DFT results

| Crystal | Space group | System | Functional | Remark | Atomic volume [Å³/atom] |
|---|---|---|---|---|---|
| ordered SnTe₀.₇₅Se₀.₂₅ | No. 221 | - | MACE-MPA-0 (machine-learned potential) | - | 31.5 |
| BaAl₂SnO₆ | No. 123 | - | SevenNet-0 (machine-learned potential) | - | 11.2 |
| LaScP₂ | No. 166 | - | rMS-RPBEl | - | 23.3 |
| Sc₄P₂SbAsO₁₆ | No. 71 | uniaxial strain ∥ [010]: +2.4% | PBEsol | - | 10.6 |
| Pb4H6Cl10Si4 | P-1 | at 1.5 GPa | r2SCAN+D3(BJ) | - | 22.1 |
| RbNa2Ag3P2 | R-3m | - | PBEsol+D3 | - | 22.5 |
| MoFeIr₂ | No. 123 | uniaxial strain ∥ [001]: -1.2% | HSE06 | - | 13.2 |
| Au₅In₂Sn₂ | No. 164 | pressurized to 1 GPa | LDA | doubtful: it relaxed to a cell whose proportions differ from the given one's by over 8% | 20.2 |
| Ga2Si2O7 | C2/m | -2.4% uniaxial strain along [001] | r2SCAN | - | 10.3 |
| U₃RuRh₂Sn₃ | No. 174 | biaxially strained by +1% in the (0001) plane | r2SCAN | doubtful | 21.4 |
| Ca₃Ni₈In | No. 160 | - | PET-OMat-S (machine-learned potential) | - | 15.0 |
| ZnTiF₆ (zinc hexafluorotitanate) | No. 225 | pressurized to 16 GPa | AM05 | - | 13.0 |
| Ta₂Co₅NiAl₄ | No. 139 | - | HSE06 | - | 12.1 |
| Mn₂Co₃Au₃ | No. 47 | - | MACE-MPA-0 (machine-learned potential) | - | 14.4 |
| CoPtAl₂ | No. 1 | - | SevenNet-l3i5 (machine-learned potential) | - | 13.4 |
| Mn₅Fe₂Co₃ | No. 123 | biaxially strained by +1% in the (100) plane | MEAM (force field) | - | 11.7 |